Calculated properties

compound, case, method, remark, result
"IrH(PF₃)₃ + HCl → IrH₂Cl(PF₃)₃ (gas phase, oxidative addition)", -, ωB97X-D3(BJ), -, activation entropy at 298 K and 1 bar relative to the separated reactants on the singlet surface -150.7 J/(mol K); ΔE_ZPE (singlet TS minus separated reactants) 1.0 kJ/mol
amorphous Ga-Zn oxide (Ga:Zn = 5:1), "Ga atom (bonded to 5 O; 3.94 Å from the defect) at interstitial H (charge +1; as a hydroxyl; nearest metals Ga at 2.3 Å, Zn at 2.3 Å, Ga at 2.7 Å, Ga at 3.0 Å and Ga at 3.6 Å)", r2SCAN, such values missed their lab check; a learned potential made the glass, ⁷¹Ga quadrupolar coupling constant C_Q -17.3 MHz; asymmetry parameter of the nuclear quadrupole interaction 0.54
bare alpha-Al₂O₃(0001), "reaction AlCl3(CH3CN)* + CH3CN(g) → AlCl3(CH3CN)2* at a top Al atom (originally bonded to 3 O), 1.37 nm² cell", RPBE//r2SCAN+rVV10, not checked against measurements; a state may be metastable; crowded by its periodic images, ΔE_rxn for the ligand-uptake step -0.06 eV
amorphous In-Ga-Zn oxide (In:Ga:Zn = 5:1:6), "Zn atom (bonded to 4 O; 3.36 Å from the defect) at an O vacancy with one H 2.0 Å away (charge -1; as H on metal; the missing O was bonded to 1 In, 1 Ga and 1 Zn; the metals nearest to the vacant site are Zn at 1.6 Å, Ga at 1.7 Å, In at 2.3 Å, Zn at 3.4 Å and In at 3.4 Å)", HSE06 on r2SCAN geometries, "such values missed their lab check; a learned potential made the glass; it may ionize in a larger cell; metals trap two of the electrons, and in HSE06 such forms are almost never as stable as charge +1", ⁶⁷Zn quadrupole coupling constant (C_Q) 41.4 MHz